Compound; Case; Theory; Remark; Shortest interfacial H-Hf bond, adsorbate H to substrate Hf [angstrom]; Largest B-H bond length change upon adsorption [angstrom]
B2H6 adsorbed on hydroxylated m-HfO2(-111), 2.3 terminal + 2.3 bridging OH nm⁻²; molecular adsorption, coverage 0.76 nm⁻²; r2SCAN+rVV10; at best metastable, as a reacted form is lower in r2SCAN+rVV10; 2.35; 0.020